Calculated properties

hybrid DFT (HSE06) predicts that Hg2Zn3Se4Te (R3m) has a formation energy from the elements of -0.57 eV per atom. PET-OMat-S (machine-learned potential) predicts that As1 Cs1 P2 Zn4 (P4/mmm) has a formation energy from the elements of -0.31 eV per atom. SevenNet-0 (machine-learned potential) gives the magnesium hafnium oxide Mg₂Hf₇O₁₆ (R-3) a formation energy from the elements of -3.36 eV per atom. DFT (r2SCAN) predicts that Rb4AgH5 (R-3m) has a formation energy from the elements of -0.02 eV per atom.